Computed values

Q: What does r2SCAN give for a Ta-on-Mo substitution in MoV7 (R-3m, rhombohedral) (sublattice concentration 1/4)?
A: The lattice constant a is 8.467 Å, the lattice constant c is 10.54 Å, the mean distance from the doped site to its 14 nearest neighbours is 2.805 Å and the change in volume per atom is 0.698 %.

Q: What does r2SCAN give for the (010) double perovskite OsFeCa2O6 surface (8.3-Å-thick slab)?
A: The surface energy is 1.47 J/m2.

Q: What does HSE12 give for the (010) CuAl surface (P21/m, monoclinic) (8.0-Å-thick slab)?
A: The density of states within about 0.2 eV of the Fermi level is 0.243 states/eV per atom.

Task: estimate the PBEsol result for a neutral Ta vacancy in a sheet of Ta2MoS5Se (36-atom cell).
Answer: density of states within about 0.4 eV of the Fermi level 0.565 states/eV per atom, spin polarisation near the Fermi level -1.45 %, net spin moment of the cell 1.772 μB and largest spin moment on one atom 0.251 μB